First-principles data

Within DFT (r2SCAN), a phosphorus atom occupying a zinc lattice site in zinc-blende ZnSe (net charge +1 e) is found to have an onsite force constant Φii of the phosphorus atom along any direction of 6.1 eV/Å².